Computed values

Compound, Space group, Case, Theory, N(E) within ~0.4 eV of EF [states/eV per atom], Maximum site-projected spin moment [Bohr magnetons], E(ε) − E(0) [meV per atom], ⟨σ∥⟩ (tension positive) [GPa]
monoclinic InCrO2, C2/m, +1.5% biaxial strain in the (010) plane, r2SCAN, 0.059, 2.834, 5.977, 5.131